First-principles data

Within PET-OMat-S (machine-learned potential), Ta2Hf2MoP5 [P-6m2] is found to have an elastic constant C44 of 145.3 GPa, a Poisson's ratio (Hill average) of 0.252, a longitudinal speed of sound in a polycrystal of 5.566 km/s, a transverse speed of sound in a polycrystal of 3.203 km/s and an elastic Debye temperature of 416.5 K.
ZnCuY2 [#123] was studied in MACE-MPA-0 (machine-learned potential), where its elastic constant C44 equals 41.60 GPa, its Poisson's ratio (Hill average) equals 0.280, its longitudinal speed of sound in a polycrystal equals 4.349 km/s, its transverse speed of sound in a polycrystal equals 2.405 km/s and its elastic Debye temperature equals 284.1 K.